Simulation summary

When HfC2 (P6/mmm, #191) (fixed HfB2 cell) is calculated with GGA-PBE, the resistivity times mean free path, ρλ (in the basal plane) is 6.370 10⁻¹⁶ Ω m² and the resistivity times mean free path, ρλ (along c) is 8.825 10⁻¹⁶ Ω m².

We ran GGA-PBE on CdBi2 (P6/mmm, #191) and found that its resistivity times mean free path, ρλ (in the basal plane) is 10.71 10⁻¹⁶ Ω m² and its resistivity times mean free path, ρλ (along c) is 7.521 10⁻¹⁶ Ω m².

When hcp Zr is calculated with GGA-PBE, the resistivity times mean free path, ρλ (in the basal plane) is 15.08 10⁻¹⁶ Ω m² and the resistivity times mean free path, ρλ (along c) is 9.569 10⁻¹⁶ Ω m².

We ran GGA-PBE on NbC (P-6m2, #187) and found that its resistivity times mean free path, ρλ (in the basal plane) is 6.604 10⁻¹⁶ Ω m² and its resistivity times mean free path, ρλ (along c) is 8.441 10⁻¹⁶ Ω m².

When YC2 (I4/mmm, #139) is calculated with GGA-PBE, the resistivity times mean free path, ρλ (in the basal plane) is 5.970 10⁻¹⁶ Ω m² and the resistivity times mean free path, ρλ (along c) is 37.47 10⁻¹⁶ Ω m².

We ran PBE+D3(BJ) on HfTe2 (P-3m1, #164) and found that its resistivity times mean free path, ρλ (in the basal plane) is 25.55 10⁻¹⁶ Ω m² and its resistivity times mean free path, ρλ (along c) is 77.31 10⁻¹⁶ Ω m².

When ZrHfN2 (P-6m2, #187) is calculated with GGA-PBE, the resistivity times mean free path, ρλ (in the basal plane) is 27.73 10⁻¹⁶ Ω m², the resistivity times mean free path, ρλ (along c) is 6.773 10⁻¹⁶ Ω m², the Poisson's ratio (Hill average) is 0.253, the longitudinal speed of sound in a polycrystal is 6.629 km/s, the transverse speed of sound in a polycrystal is 3.813 km/s and the elastic Debye temperature is 552.0 K.

We ran GGA-PBEsol on HfMoC (P3m1, #156) and found that its resistivity times mean free path, ρλ (in the basal plane) is 17.30 10⁻¹⁶ Ω m² and its resistivity times mean free path, ρλ (along c) is 21.02 10⁻¹⁶ Ω m².

We ran GGA-PBE on AlCu (P4/nmm, #129) and found that its resistivity times mean free path, ρλ (in the basal plane) is 7.034 10⁻¹⁶ Ω m² and its resistivity times mean free path, ρλ (along c) is 7.966 10⁻¹⁶ Ω m².

When NbGa3 (I4/mmm) is calculated with GGA-PBE, the resistivity times mean free path, ρλ (in the basal plane) is 57.66 10⁻¹⁶ Ω m².

We ran GGA-PBEsol on ZrAu2 (I4/mmm, #139) (fixed TiAu2 cell) and found that its resistivity times mean free path, ρλ (in the basal plane) is 27.84 10⁻¹⁶ Ω m² and its resistivity times mean free path, ρλ (along c) is 44.19 10⁻¹⁶ Ω m².

When TaNbN (P3m1) is calculated with GGA-PBE, the resistivity times mean free path, ρλ (in the basal plane) is 10.75 10⁻¹⁶ Ω m², the Poisson's ratio (Hill average) is 0.294, the longitudinal speed of sound in a polycrystal is 5.948 km/s, the transverse speed of sound in a polycrystal is 3.214 km/s and the elastic Debye temperature is 446.6 K.

When TiAl3-type TaGa3 is calculated with GGA-PBEsol, the resistivity times mean free path, ρλ (in the basal plane) is 40.48 10⁻¹⁶ Ω m² and the resistivity times mean free path, ρλ (along c) is 32.57 10⁻¹⁶ Ω m².

When RuNiAg2 (R3m, #160) (fixed RuNiCu2 cell) is calculated with GGA-PBE, the resistivity times mean free path, ρλ (in the basal plane) is 6.223 10⁻¹⁶ Ω m² and the resistivity times mean free path, ρλ (along c) is 13.46 10⁻¹⁶ Ω m².

We ran GGA-PBEsol on Nb2B (P-3m1) (on the lattice of Nb2C) and found that its resistivity times mean free path, ρλ (in the basal plane) is 8.362 10⁻¹⁶ Ω m² and its resistivity times mean free path, ρλ (along c) is 14.54 10⁻¹⁶ Ω m².

When TaTe2 (R3m) is calculated with optB88-vdW, the resistivity times mean free path, ρλ (in the basal plane) is 13.66 10⁻¹⁶ Ω m² and the resistivity times mean free path, ρλ (along c) is 90.67 10⁻¹⁶ Ω m².

When LiCu2 (P6/mmm, #191) is calculated with GGA-PBEsol, the resistivity times mean free path, ρλ (in the basal plane) is 9.059 10⁻¹⁶ Ω m² and the resistivity times mean free path, ρλ (along c) is 6.937 10⁻¹⁶ Ω m².

We ran GGA-PBEsol on Ru2NiAg (R-3m, #166) and found that its resistivity times mean free path, ρλ (in the basal plane) is 4.864 10⁻¹⁶ Ω m² and its resistivity times mean free path, ρλ (along c) is 9.202 10⁻¹⁶ Ω m².

When B11 TiCu (at a pressure of 2 GPa) is calculated with GGA-PBE, the resistivity times mean free path, ρλ (in the basal plane) is 9.753 10⁻¹⁶ Ω m² and the resistivity times mean free path, ρλ (along c) is 14.00 10⁻¹⁶ Ω m².

We ran GGA-PBE on body-centered tetragonal In (at a pressure of 4 GPa) and found that its resistivity times mean free path, ρλ (in the basal plane) is 6.541 10⁻¹⁶ Ω m² and its resistivity times mean free path, ρλ (along c) is 7.480 10⁻¹⁶ Ω m².

When TiNbCAs (R3m, #160) is calculated with GGA-PBEsol, the resistivity times mean free path, ρλ (in the basal plane) is 19.87 10⁻¹⁶ Ω m² and the resistivity times mean free path, ρλ (along c) is 60.29 10⁻¹⁶ Ω m².

We ran GGA-PBE on SrGa2 (P6/mmm, #191) and found that its resistivity times mean free path, ρλ (in the basal plane) is 17.19 10⁻¹⁶ Ω m² and its resistivity times mean free path, ρλ (along c) is 34.05 10⁻¹⁶ Ω m².

When TiNbAl2 (R-3m) is calculated with GGA-PBE, the resistivity times mean free path, ρλ (in the basal plane) is 10.29 10⁻¹⁶ Ω m² and the resistivity times mean free path, ρλ (along c) is 11.18 10⁻¹⁶ Ω m².

We ran GGA-PBE on TaRe (P4/nmm, #129) and found that its resistivity times mean free path, ρλ (in the basal plane) is 9.735 10⁻¹⁶ Ω m² and its resistivity times mean free path, ρλ (along c) is 14.05 10⁻¹⁶ Ω m².